| crystal | space group | system | functional | hole transport effective mass m*$_{σ}$ from HSE06 bands [m_e] |
|---|---|---|---|---|
| zinc-blende BP | F-43m | carriers: holes | a thermal average over PBEsol's bands (fitted to HSE06's, with spin-orbit coupling) | 0.440 |